Computed values

Within r2SCAN + dilute-defect thermodynamics, Rh(i) in RhSi (#62) (most favourable hollow-site position identified, excluding dumbbell configurations) (remark: not checked against measurements) is found to have an apparent defect formation energy at 300 °C, stoichiometric composition of 3.31 eV, an apparent activation energy of defect formation at 300 °C for a 0.2 at.% Rh excess of 1.70 eV and an apparent activation energy of defect formation at 300 °C for a 0.2 at.% Si excess of 4.81 eV.
the gas-phase protolysis MoCp(CO)2(NO) + N2H4 → Mo(NH2NH)(CO)2(NO) + CpH was studied in PW6B95-D3(BJ)//ωB97X-D3(BJ) (remark: the same calculation in ωB97M-V missed its lab check on transition metals' reaction enthalpies), where its enthalpy change from reactants to products at 298 K equals 134.1 kJ mol⁻¹.
Ru(tmm)(CO) adsorbed on Ru(10-11) (tmm: trimethylenemethane) was studied in rev-vdW-DF2, where its Bader net charge Q_ads equals -0.76 e, its adsorption-induced work function change at a coverage of one adsorbate per 0.93 nm² equals -0.43 eV and its maximum harmonic vibrational wavenumber of the adsorbate equals 3024 cm⁻¹.
bromine-modified amorphous HfO2 in which 0.8 out of 6.7 OH per nm² have been substituted by Br (1.20 nm² surface cell) was studied in HSE06//r2SCAN+rVV10 (remark: one patch of a glass that a learned potential made), where its valence-band maximum (VBM) of the upper half-slab on the absolute vacuum scale equals -7.51 eV and its local LUMO energy in the slab's upper half (vacuum level as zero) equals -1.71 eV.
Within transition-state theory on PBE0-D3(BJ), the gas-phase reaction Zn(tBu)2 → ZnH(tBu) + Me2C=CH2 (remark: not checked against measurements) is found to have a log10 of the HPL rate constant k∞ in s⁻¹ at 200 °C of -6.5, a log10 of the HPL rate constant k∞ in s⁻¹ at 300 °C of -3.0 and a log10 of the HPL rate constant k∞ in s⁻¹ at 400 °C of -0.4.
Within ωB97X-D3(BJ), the transition state of the gas-phase abstraction CuCl + SiCl3 → Cu + SiCl4 (on the doublet surface) is found to have an imaginary frequency magnitude of 87 cm⁻¹, an additional inter-reactant Cu–Si bond distance of 2.36 Å, a Cu-Si Mayer bond order (extra bond between the reactants) of 0.63, a net Hirshfeld charge on the first reactant moiety of 0.15 e and a total spin population on the atoms of the first reactant of 0.63.
Within ωB97X-D3(BJ), gaseous PdOF (name: fluorooxopalladium) is found to have a Hirshfeld charge on Pd of 0.74 e, a Hirshfeld charge on O of -0.27 e, a Hirshfeld charge on F of -0.46 e, a Hirshfeld spin population on the Pd atom of 1.59, a Hirshfeld spin population on the O atom of 1.28 and a Hirshfeld spin population on the F atom of 0.13.
Within r2SCAN + spin-orbit coupling, Ga2NiY (#63) (crystal structure from r2SCAN, cell edges a, c, b in order of increasing length) is found to have an average Fermi velocity of 5.75 ×10⁵ m/s.
Within HSE06 ΔSCF on r2SCAN+rVV10 geometries, a Si atom (in C4H12NSi; bonded to 2 H and N, and to O of the surface) of the adsorbed product of the step O-H* + SiH2(NHtBu)2 → O-SiH2(NHtBu)* + tBuNH2 on (101) surface of α-cristobalite SiO2 with a single-silanol density of 4.9 nm⁻² (at a coverage of 0.61/nm²) (remark: its lab check passed, but had no case like this; the product may have lower forms) is found to have a BE(Si 2p3/2) relative to E_vac of the surface prior to adsorption (single-line experimental calibration) of 107.43 eV and a Si 2p3/2 BE shift from the substrate signal of -1.26 eV.
Within HSE06 on r2SCAN geometries, interstitial Cu at the As core of the 30° Shockley partial in GaAs (F-43m) (Burgers vector 1/6⟨112⟩, line along ⟨110⟩, glide plane (111), core structure: glide set, with its core atoms paired along the line, one defect per 16.0 Å of line) (remark: not checked against measurements) is found to have a most stable charge state at the dislocation core with the Fermi level at mid-gap of -1 e and a most stable charge state in the bulk with the Fermi level at mid-gap of 1 e.
rock-salt GaN co-doped with 33.3 at.% Zn and 16.7 at.% Ta (cation basis) (fully relaxed Ga24Zn16Ta8N48 supercell, one special quasi-random structure) was studied in r2SCAN+rVV10, where its crystal volume per cation-sublattice site equals 19.91 Å^3.
perovskite-structured SrTiO3 ((001) film clamped to the lattice of SrVO3, space group I4cm, pseudocubic axes a ≤ b, single domain at 0 K and fixed strain) was studied in r2SCAN+rVV10 with its own Born charges and ε∞ (remark: this method missed its lab check; the cell is polar, so this may be a frozen ferroelectric's response; omits the quantum motion that keeps real SrTiO3 non-polar), where its total (electronic + ionic) dielectric constant along a equals 98.1, its b-axis static dielectric constant equals 98.1 and its static permittivity ε_c equals 54.6.